DFT results

Q: What does DFT (r2SCAN) give for monoclinic Cu5Sn in C2/m?
A: The mean Bader charge (Cu) is -0.05 e and the mean Bader charge (Sn) is 0.26 e.

Task: estimate the DFT (r2SCAN) result for Sc3Zn3In2 in Cmcm.
Answer: mean Bader charge (Sc) 1.47 e, mean Bader charge (Zn) -0.96 e and mean Bader charge (In) -0.77 e

Q: What does DFT (r2SCAN) give for BaNiGa3 in I4mm?
A: The mean Bader charge (Ba) is 1.19 e, the mean Bader charge (Ni) is -0.56 e and the mean Bader charge (Ga) is -0.21 e.

Task: estimate the DFT (r2SCAN) result for Sc2Ru3Ga5 in C2/c.
Answer: mean Bader charge (Sc) 1.55 e, mean Bader charge (Ru) -0.95 e and mean Bader charge (Ga) -0.05 e

Task: estimate the DFT (r2SCAN) result for EuMg2Al2N4 in Cm.
Answer: mean Bader charge (Eu) 1.41 e, mean Bader charge (Mg) 1.68 e, mean Bader charge (Al) 2.46 e and mean Bader charge (N) -2.42 e

Q: What does DFT (r2SCAN) give for cubic Ti4FeNi in F-43m?
A: The mean Bader charge (Ti) is 0.95 e, the mean Bader charge (Fe) is -1.73 e and the mean Bader charge (Ni) is -2.08 e.

Q: What does r2SCAN+rVV10 give for 2H-molybdenum(IV) selenide in P6_3/mmc?
A: The mean Bader charge (Mo) is 1.06 e and the mean Bader charge (Se) is -0.53 e.

Task: estimate the DFT (r2SCAN) result for orthorhombic Ti3NiPt2GaAl2 in Amm2.
Answer: mean Bader charge (Ti) 1.44 e, mean Bader charge (Ni) -2.33 e, mean Bader charge (Pt) -2.45 e, mean Bader charge (Ga) -0.10 e and mean Bader charge (Al) 1.51 e